First-principles data

We ran harmonic transition-state theory on RPBE//rev-vdW-DF2 on the reaction Ru(acac)2(CO)2* → Ru(acac)2(CO)* + CO* on Ru(10-15) precovered with 5.9 NH per nm² (1.69 nm² cell, acac: acetylacetonate) (remark: the layer rearranges into a higher form than its reference, and a lower one may exist; the search may have missed a lower arrangement of the layer; the barrier may be far too high, as the top wasn't joined to the reactant; no saddle, as the path falls straight to the products; may be too fast, as any rise to the separated fragments isn't counted) and found that its log10 of the reaction probability per collision from the gas (300 °C, if the layer doesn't block it) is -21.3.
We ran harmonic transition-state theory on r2SCAN+rVV10//rev-vdW-DF2 on the dissociation of adsorbed (CH₃)₃CNH₂ into adsorbed (CH₃)₃CNH and H on F-precovered Mo(110) (10.7 F atoms per nm²) (surface cell area 1.12 nm²) (remark: the same calculation in rev-vdW-DF2 missed its lab check on clean surfaces' barriers; the layer has a lower arrangement that the search missed; the layer rearranges into a higher form than its reference, and a lower one may exist; any barrier to entering the layer is left out; may be too fast, as any rise to the separated fragments isn't counted) and found that its log10 of the reaction probability per collision from the gas (300 °C, if the layer doesn't block it) is -0.1.
We ran harmonic transition-state theory on rev-vdW-DF2 on *Ir(CH₂CHCH₂)(CO)₃ → *Ir(CH₂CHCH₂)(CO)₂ + *CO on Ir(211) (CO precoverage 7.7 nm⁻²) (surface cell area 1.82 nm²) (remark: this method missed its lab check on clean surfaces' barriers; may be too fast, as any rise to the separated fragments isn't counted) and found that its log10 of the reaction probability per collision from the gas (300 °C, if the layer doesn't block it) is 0.0.
When the reaction Ni(iPr-dad)2* → Ni(iPr-dad)* + iPr-dad* on Al/Ni-terminated NiAl(110) precovered with 4.9 C2H5 per nm² (1.64 nm² cell, iPr-dad: 1,4-diisopropyl-1,4-diazabutadiene) is calculated with harmonic transition-state theory on RPBE//rev-vdW-DF2 (remark: a lower path may have been missed; may be too fast, as any rise to the separated fragments isn't counted), the log10 of the reaction probability per collision from the gas (300 °C, if the layer doesn't block it) is -33.7.
We ran harmonic transition-state theory on optB88-vdW//rev-vdW-DF2 on the WOCl₃–Cl bond-breaking step WOCl₄* → WOCl₃* + Cl* on Si-terminated t-WSi₂(112) with 3.2 N(CH₃)₂ nm⁻² preadsorbed (surface cell area 1.24 nm²) (remark: the same calculation in rev-vdW-DF2 missed its lab check on clean surfaces' barriers; the layer rearranges into a higher form than its reference, and a lower one may exist; any barrier to entering the layer is left out; may be too fast, as any rise to the separated fragments isn't counted) and found that its log10 of the reaction probability per collision from the gas (300 °C, if the layer doesn't block it) is 0.0.
When the reaction (CH3)2NNH2* → N(CH3)2* + NH2* on Rh(111) precovered with 1.3 hfac per nm² (1.57 nm² cell, hfac: hexafluoroacetylacetonate) is calculated with harmonic transition-state theory on RPBE//rev-vdW-DF2 (remark: any barrier to entering the layer is left out; may be too fast, as any rise to the separated fragments isn't counted), the log10 of the reaction probability per collision from the gas (300 °C, if the layer doesn't block it) is -1.8.
When the reaction SiH4* → SiH3* + H* on Si-terminated TaSi2(10-12) precovered with 6.5 I per nm² (1.53 nm² cell) is calculated with harmonic transition-state theory on RPBE//rev-vdW-DF2 (remark: the barrier may be far too high, as the path may not begin at the reactant's lowest pose; the surface itself rearranges; the layer rearranges into a higher form than its reference, and a lower one may exist; the search may have missed a lower arrangement of the layer; getting through the layer probably has a higher barrier), the log10 of the reaction probability per collision from the gas (300 °C, if the layer doesn't block it) is -19.1.
We ran harmonic transition-state theory on RPBE//rev-vdW-DF2 on the reaction Cu(P(CH3)3)(acac)* → Cu(acac)* + P(CH3)3* on Al-terminated θ-CuAl2(001) precovered with 16.4 H per nm² (1.83 nm² cell, acac: acetylacetonate) (remark: the saddle has no imaginary mode on a rigid slab; the surface itself rearranges; the layer rearranges into a higher form than its reference, and a lower one may exist; may include a further rebuilding of the surface; may be too fast, as any rise to the separated fragments isn't counted) and found that its log10 of the reaction probability per collision from the gas (300 °C, if the layer doesn't block it) is -25.9.
We ran harmonic transition-state theory on r2SCAN+rVV10//rev-vdW-DF2 on the dissociation of adsorbed SiH₂I₂ into adsorbed SiH₂I and I on CO-precovered Ni/Si-terminated NiSi(111) (8.6 CO/nm²) (surface cell area 1.16 nm²) (remark: the same calculation in rev-vdW-DF2 missed its lab check on clean surfaces' barriers; the layer rearranges into a higher form than its reference, and a lower one may exist) and found that its log10 of the reaction probability per collision from the gas (300 °C, if the layer doesn't block it) is -22.3.
When cleavage of SiHCl₃* into SiHCl₂* + Cl* on a NbSi₂(10-12) slab terminated by Si and pre-covered by 7.8 CH₃ per nm² (surface cell area 1.53 nm²) is calculated with harmonic transition-state theory on rev-vdW-DF2 (remark: this method missed its lab check on clean surfaces' barriers; the barrier may be too high, as the path starts above the reactants' lowest state; the surface itself rearranges; the layer rearranges into a higher form than its reference, and a lower one may exist; may include a further rebuilding of the surface; the barrier may be too low, as DFT didn't follow the whole path), the log10 of the reaction probability per collision from the gas (300 °C, if the layer doesn't block it) is -22.1.